Computed values

orthorhombic Ca₂SrGeI₂ in Fddd / r²SCAN+rVV10 / bulk modulus 26 GPa
Li2Mg2SiTeS4 in Imm2 / r2SCAN / volume per atom 22.6 Å^3/atom
monoclinic Au₈Cu₂Pd₅Zr₅ (001) surface in P2/c / r2SCAN / work function Φ 4.62 eV
delafossite LaCuO2 in R-3m, (01-12) surface, against: GaAs / band alignment (HSE06, as a correction to r²SCAN+rVV10) / HSE06 conduction band offset relative to GaAs for the most stable surface 2.47 eV / hybrid-functional (HSE06) hole barrier ΔEv from GaAs for the most stable surface -0.03 eV / lower of the HSE06 electron and hole injection barriers from GaAs -0.03 eV
orthorhombic Pt₂PdCo₂ in Cmmm / r2SCAN / magnetization M 1.05 μB/atom
orthorhombic In₂Sc₃KSe₆ in Cmcm / r²SCAN+rVV10 / volumetric mass density 4.82 g/cc / decomposition energy ΔEd (compound minus competing phases) 22 meV atom⁻¹ / cohesive energy Ec 4.46 eV atom⁻¹
TiWO2(PO4)2 in P4/n, (001) surface / r²SCAN+U+rVV10 / VBM depth below vacuum (semi-local functional) 8.72 eV / semi-local DFT electron affinity (EA) 5.36 eV
orthorhombic MoTaAgS₄ in Cmcm / r2SCAN / volumetric mass density 6.26 g/cc / decomposition energy ΔEd (compound minus competing phases) 8 meV atom⁻¹ / cohesive energy Ec 4.97 eV atom⁻¹